Simulation summary

Crystal	Symmetry	Functional	Formation energy [eV/atom]
ZnSnN2	P3m1	DFT (r2SCAN)	0.04